Simulation summary

| formula | system | theory | remark | result |
|---|---|---|---|---|
| near-interface interstitial O atom in the Al₂O₃-on-GaN(0001) stack | 2.2 Å into the GaN from interface 1, the Ga face, (0001), of GaN against Al2O3, bonded to 4 Ga at charge +2, bonded to 3 Ga at charge -2 | TASK | one site in one model; not converged with the cell's size; the same calculation in HSE06 missed its lab check | 0/-2 CTL relative to the GaN VBM 2.07 eV |
| H_i near the interface of Al₀.₅Ga₀.₅N grown pseudomorphically on GaN(0001) | 2.4 Å into the Al0.5Ga0.5N from interface 1, the Ga face, (0001), of GaN against Al0.5Ga0.5N, bonded to 1 N at charge +1, bonded to 1 Al + 2 Ga at charge -1 | hybrid DFT (HSE06) | one site in one model; a metastable level; this method missed its lab check | 0/-1 CTL relative to the GaN VBM 1.86 eV; thermodynamic transition level (0/-1), energy below the conduction band edge of GaN 1.35 eV; 0/-1 CTL relative to the Al₀.₅Ga₀.₅N VBM 2.16 eV; thermodynamic transition level (0/-1), energy below the conduction band edge of Al₀.₅Ga₀.₅N 1.98 eV |
| O on N's site with added H near the interface of pseudomorphic Al0.25Ga0.75N on GaN(0001) | 3.4 Å into the Al0.25Ga0.75N from interface 1, the Ga face, (0001), of GaN against Al0.25Ga0.75N | TASK | one site in one model; one charge is only metastable; its depth differs with its charge; the same calculation in HSE06 missed its lab check | +2/+1 CTL relative to the GaN VBM 3.13 eV |
| V_N–F pair near the HfO₂/GaN(0001) heterointerface | in the GaN, 1.5 Å away from interface 1 with HfO₂, gallium face (0001) | DFT (r2SCAN) | one site in one model; a metastable level in HSE06; includes a wider rearrangement of the stack; its depth differs with its charge; the same calculation in HSE06 missed its lab check | +1/0 CTL relative to the GaN VBM 1.69 eV |
| N-vacancy defect near the interface between Si₃N₄ and GaN(1-100) | at a depth of 0.5 Å in the GaN from interface 2, with 3 Ga + 1 Si as nearest neighbors | hybrid DFT (HSE06) | one site in one model; one charge is only metastable; this method missed its lab check | -1/-2 CTL relative to the GaN VBM 4.22 eV; thermodynamic transition level (-1/-2), energy below the conduction band edge of GaN -1.01 eV; ε(-1/-2) − E_VBM, a-Si₃N₄ 3.20 eV; (-1/-2) charge transition level below the CBM of amorphous Si₃N₄ 1.24 eV; -1/-3 CTL relative to the GaN VBM 4.14 eV; thermodynamic transition level (-1/-3), energy below the conduction band edge of GaN -0.93 eV |
| Ge on Ga's site near the interface of SiO2 on the polar faces of GaN | 3.2 Å into the GaN from interface 1, the Ga face, (0001), of GaN against SiO2 | hybrid DFT (HSE06) | one site in one model; this method missed its lab check | +1/0 CTL relative to the GaN VBM 2.93 eV |
| near-interface Ga vacancy, Al₂SiO₅ on (0001) GaN | in the GaN, 3.5 Å away from interface 1 with Al₂SiO₅, gallium face (0001) | HISS | one site in one model; the defect moves or rebonds away from this site; includes a wider rearrangement of the stack; the same calculation in HSE06 missed its lab check | +3/+2 CTL relative to the GaN VBM 1.78 eV; +2/-1 CTL relative to the GaN VBM 2.32 eV; +2/-2 CTL relative to the GaN VBM 2.33 eV |